rhombohedral RuRh in R3̄m, rhombohedral, under biaxial strain of -2.25% in the (112̄0) plane by PBEsol → Fermi velocity averaged over the Fermi surface 6.164 10⁵ m/s